Simulation summary

formula  space group  case  theory  remark  calculated energy gap [eV]
AgMg5  I4/mcm  on the lattice of AgCd5  HSE06 hybrid DFT  -  0.00
C20H19NO4  P-1  -3.6% biaxial strain in the (010) plane, other dimensions held  RS-DDH  -  3.70
ScSeTe  P-1  -  GW (G0W0@HSE06)  -  1.18
Ba3Lu2O6  I4/mmm  -  LAK  doubtful: the cell isn't fully relaxed  2.79